Relaxed structures from a DFT study of the gas-phase ligand exchange VCl4 + AlH(CH3)2 → VHCl3 + Al(CH3)2Cl

They can include metastable forms and fragments. Learned potentials proposed many of the starting structures.

The products' complex (1 Al, 2 C, 4 Cl, 7 H and 1 V atoms, doublet), relaxed in ωB97X-D3(BJ):
15
pbc="F F F"
V -0.146 1.878 1.678
Cl 0.991 3.581 2.365
Cl -2.133 2.559 1.381
Cl 1.064 1.502 -0.265
Cl -0.486 -0.464 1.727
Al 0.136 -0.605 -0.472
C -1.459 -0.413 -1.556
H -2.079 -1.324 -1.523
H -2.085 0.426 -1.212
H -1.207 -0.227 -2.615
C 1.581 -1.885 -0.637
H 2.362 -1.72 0.123
H 2.061 -1.822 -1.628
H 1.215 -2.919 -0.519
H 0.184 1.431 3.152

An intermediate (1 Al, 2 C, 4 Cl, 7 H and 1 V atoms, doublet), relaxed in ωB97X-D3(BJ):
15
pbc="F F F"
V -1.342 -0.244 1.836
Cl -1.159 0.758 3.716
Cl -3.336 -0.131 1.088
Cl -0.719 1.822 0.698
Cl -1.077 -2.319 2.318
Al 0.4 0.319 -0.497
C 2.318 0.502 -0.279
H 2.849 -0.419 -0.575
H 2.706 1.319 -0.912
H 2.593 0.732 0.763
C -0.632 -0.309 -2.014
H -0.281 -1.294 -2.363
H -0.543 0.39 -2.864
H -1.703 -0.397 -1.769
H -0.074 -0.729 0.855

The reactants' complex (1 Al, 2 C, 4 Cl, 7 H and 1 V atoms, doublet), relaxed in ωB97X-D3(BJ):
15
pbc="F F F"
V -2.343 -0.072 1.341
Cl -1.87 -2.093 1.653
Cl -3.547 0.538 2.971
Cl -0.52 1.087 1.463
Cl -3.377 0.435 -0.421
Al 1.105 -0.341 -0.008
C 2.402 1.1 -0.274
H 3.264 0.738 -0.863
H 2.809 1.483 0.677
H 1.974 1.953 -0.827
C -0.144 -0.775 -1.461
H 0.44 -1.265 -2.263
H -0.953 -1.477 -1.203
H -0.598 0.123 -1.913
H 1.359 -1.435 1.126
